PBE gives B4SbP3 (P-43m) a formation energy per atom of -0.10 eV per atom.
PET-OMat-S (machine-learned potential) gives MoTi (Cmmm) an atomic volume of 15.9 Å³/atom.